{"formula": "wurtzite aluminum nitride", "sg": "P63mc", "case": "Y_{Al}-Mg_{Al} pair, charge +1, spin 1, about C1 symmetry, nucleus: N with 3 Al at 1.90 to 1.94 Å and 1 Mg at 2.11 Å, 3.09 Å from the atom with the most spin", "xc": "DFT-HSE06", "principal ¹⁴N hyperfine value (smallest in size) [MHz]": -7.26, "principal ¹⁴N hyperfine value (middle in size) [MHz]": -7.44, "principal ¹⁴N hyperfine value (largest in size) [MHz]": 41.2, "core-polarization part of the isotropic ¹⁴N hyperfine coupling [MHz]": -16.0}
{"formula": "wurtzite gallium nitride", "case": "Zn_{Ga}-Mg_{Ga} pair, charge -1, spin 1/2, about C1 symmetry, nucleus: N with 2 Ga at 1.92 to 1.93 Å, 1 Zn at 2.06 Å and 1 Mg at 2.10 Å, with the most spin", "xc": "DFT-HSE06", "principal ¹⁴N hyperfine value (smallest in size) [MHz]": -9.56, "principal ¹⁴N hyperfine value (middle in size) [MHz]": -9.64, "principal ¹⁴N hyperfine value (largest in size) [MHz]": 79.0, "core-polarization part of the isotropic ¹⁴N hyperfine coupling [MHz]": -30.0}
{"formula": "BN (boron nitride)", "sg": "F-43m", "case": "Mg_{B}-Be_{B} pair, charge -1, spin 1/2, about Cs symmetry, nucleus: N with 3 B at 1.53 to 1.54 Å and 1 Be at 1.67 Å, 2.42 Å from the atom with the most spin", "xc": "DFT-HSE06", "principal ¹⁴N hyperfine value (smallest in size) [MHz]": 5.38, "principal ¹⁴N hyperfine value (middle in size) [MHz]": 5.46, "principal ¹⁴N hyperfine value (largest in size) [MHz]": 27.6, "core-polarization part of the isotropic ¹⁴N hyperfine coupling [MHz]": -7.16}
{"formula": "beta-Si3N4", "sg": "P63/m", "case": "Ge on Si's site next to Si on N's site, charge +2, spin 1/2, on the N site with 3 Si at a mean 1.74 Å, about Cs symmetry, nucleus: N with 3 Si at 1.73 Å, 5.39 Å from the atom with the most spin, mean of 2 alike", "xc": "DFT-HSE06", "principal ¹⁴N hyperfine value (smallest in size) [MHz]": 0.88, "principal ¹⁴N hyperfine value (middle in size) [MHz]": 0.90, "principal ¹⁴N hyperfine value (largest in size) [MHz]": 1.72, "core-polarization part of the isotropic ¹⁴N hyperfine coupling [MHz]": -0.21}